substitutional nitrogen impurity (N_O) in amorphous InGaZnO₄ prepared by melt quenching at 270 K/ps, at an O site originally bonded to Ga at 1.84 Å, Zn at 1.98 Å, Zn at 2.15 Å, In at 2.20 Å by DD-PBE0 (remark: a learned potential made the glass; not checked against measurements, and a related check on crystals missed; a single hole may be bound too weakly; one site in one model) => E_CBM - E(+1/0) 1.73 eV, E_CBM - E(0/-1) 1.46 eV, E(+1/0) - E_VBM 1.77 eV, E(0/-1) - E_VBM 2.04 eV
adlayer of iPr-dad on Co/Si-terminated CoSi2(110), 1.62 nm² cell, iPr-dad: 1,4-diisopropyl-1,4-diazabutadiene by RPBE//rev-vdW-DF2 (remark: not checked against measurements; a forced packing, past saturation) => average chemisorption or physisorption energy per adsorbate at 3.1 per nm², negative if bound 2.24 eV
gas-phase ion-pair formation e⁻ + FeCp(CO)2 → Fe(CO)2⁺ + Cp⁻ + e⁻ by r²SCAN-D4//ωB97X-D3(BJ) (remark: not checked against measurements) => thermochemical threshold at 0 K 9.41 eV
bulk LaF₃ crystal (P-3c1), etch reaction LaF3(s) + PMe3(g) → LaF3(PMe3)(g) by ωB97M-V//r²SCAN+rVV10 (remark: only r2SCAN+rVV10 has a lab check's verdict) => overall reaction energy, normalised to the number of atoms removed 3.86 eV
MgO (Fm-3m), N on O's site next to interstitial H, in its lowest form at each charge by HSE06 hybrid DFT (remark: the supercell may bias an open shell's anisotropy; not checked against measurements) => (+1/0) charge transition level above the VBM at -1.5% hydrostatic volume change 0.763 eV, (+1/0) charge transition level above the VBM at +1.5% hydrostatic volume change 0.800 eV, ε(+1/0) − E_VBM at -2% (001) biaxial strain, lowest-energy orientation 0.717 eV, ε(+1/0) − E_VBM at +2% (001) biaxial strain, lowest-energy orientation 0.808 eV, (+1/0) charge transition level above the VBM at -1% strain under uniaxial stress along [110], most favorable defect orientation 0.759 eV, (+1/0) charge transition level above the VBM at +1% strain under uniaxial stress along [110], most favorable defect orientation 0.747 eV
OH-terminated amorphous Al₂O₃ (7.2 OH nm⁻²), reaction PH3 → PH2* + H*, 1.11 nm² cell, gas at 10 Pa by transition-state theory on HSE06-D3(BJ)//r²SCAN+rVV10 (remark: r2SCAN+rVV10 missed its lab check on sticking probabilities; includes a surface proton's move; one patch of a glass that a learned potential made; the product can fall back, so it assumes a further step that takes 1 s; the slab has a lower form; with estimated vibrations) => log10 of net reaction events per site per second at 150 °C, disregarding competing reactions -27.8, log10 of net reaction events per site per second at 250 °C, disregarding competing reactions -24.6, log10 of net reaction events per site per second at 350 °C, disregarding competing reactions -22.3, log10 of net reaction events per site per second at 450 °C, disregarding competing reactions -20.7
AlHf (Cmcm, No. 63), 0.2 at.% excess Hf by RPBE + dilute-defect thermodynamics (remark: the same calculation in r2SCAN missed its lab check on diffusion in compounds; a lower path may exist) => total effective activation energy Qc for diffusion parallel to the c axis by the Al antisite/vacancy defect pair at 300 °C, sum of formation and migration terms 7.07 eV, effective Ea of diffusion by the divacancy mechanism at 300 °C, c direction, sum of formation and migration energies 4.98 eV
HfI₄/anatase-TiO₂(101), clean surface, coverage 0.86 per nm², intact by r²SCAN+rVV10 => net Bader charge of the adsorbate 0.35 e, shift in the local vacuum level above the surface upon adsorption 0.84 eV